First-principles data

Within r2SCAN with HSE06 band edges, F on O's site in MgZnO2 in P3m1 (site 1a at 0 0 0.61, in the growth that favours it most) is found to have a formation energy in the +1 charge state with the Fermi level at the valence band maximum of -1.94 eV, a formation energy in the 0 charge state with the Fermi level at the valence band maximum of 1.52 eV and a formation energy in the -1 charge state with the Fermi level at the valence band maximum of 5.67 eV. The Li$_{\mathrm{Cu}}$ defect in enargite-type Cu$_3$PS$_4$ (2a position (0, 0.15, 0), optimal growth conditions for forming this defect) was studied in r2SCAN with HSE06 band edges (remark: further charges may be stable), where its formation energy in the 0 charge state with the Fermi level at the valence band maximum equals 0.03 eV and its formation energy in the -2 charge state with the Fermi level at the valence band maximum equals 4.08 eV. Within r2SCAN with HSE06 band edges, F on Se's site in La2Ag2O2TeSe in P4mm (in the growth that favours it most) is found to have a formation energy in the +1 charge state with the Fermi level at the valence band maximum of 1.42 eV, a formation energy in the 0 charge state with the Fermi level at the valence band maximum of 2.31 eV and a formation energy in the -1 charge state with the Fermi level at the valence band maximum of 3.21 eV. Within r2SCAN with HSE06 band edges, Ho on Ca's site in BaCa(CO3)2 in P321 (in the growth that favours it most) is found to have a formation energy in the +1 charge state with the Fermi level at the valence band maximum of -2.69 eV, a formation energy in the 0 charge state with the Fermi level at the valence band maximum of 2.13 eV and a formation energy in the -1 charge state with the Fermi level at the valence band maximum of 5.50 eV. The Ga$_{\mathrm{In}}$ defect in GaInAg$_2$Se$_4$ in I$\bar{4}$ (at the defect's most favorable μ limit) was studied in r2SCAN+rVV10 with HSE06 band edges, where its formation energy in the 0 charge state with the Fermi level at the valence band maximum equals 0.05 eV. The N$_{\mathrm{O}}$ defect in AuAsO$_4$ in C2/c (8f (0.02, 0.23, 0.07), at equilibrium with the competing phases the host would decompose into) was studied in r2SCAN with HSE06 band edges, where its formation energy in the +1 charge state with the Fermi level at the valence band maximum equals 3.57 eV, its formation energy in the 0 charge state with the Fermi level at the valence band maximum equals 4.22 eV and its formation energy in the -1 charge state with the Fermi level at the valence band maximum equals 6.99 eV. P vacancy in InAl2P3 in Cc (site 4a at 0.14 0.09 0.39, in the growth that favours it most) was studied in r2SCAN with HSE06 band edges, where its formation energy in the +3 charge state with the Fermi level at the valence band maximum equals 1.03 eV, its formation energy in the +2 charge state with the Fermi level at the valence band maximum equals 1.36 eV, its formation energy in the +1 charge state with the Fermi level at the valence band maximum equals 1.39 eV, its formation energy in the 0 charge state with the Fermi level at the valence band maximum equals 2.82 eV, its formation energy in the -1 charge state with the Fermi level at the valence band maximum equals 4.34 eV and its formation energy in the -2 charge state with the Fermi level at the valence band maximum equals 6.86 eV. The v$_{\mathrm{O}}$ defect in ZnLaPO in P4/nmm (at the defect's most favorable μ limit) was studied in r2SCAN with HSE06 band edges (remark: further charges may be stable), where its formation energy in the +2 charge state with the Fermi level at the valence band maximum equals -0.87 eV and its formation energy in the +1 charge state with the Fermi level at the valence band maximum equals 0.03 eV.